| compound | case | method | remark | isotropic ¹¹⁹Sn hyperfine coupling constant A_iso [MHz] | axial component b of the tin-119 hyperfine tensor (A∥ = A_iso + 2b) [MHz] |
|---|---|---|---|---|---|
| rutile SnO2 | Mo at the Sn position, charge 0, spin 1, about C2h symmetry, nucleus: Sn with 6 O at 2.06 to 2.09 Å, 3.72 Å from the atom with the most spin, mean of 4 alike | DD-PBE0 on HSE06 geometries | the isotropic part lacks core polarization | -102 | -3.53 |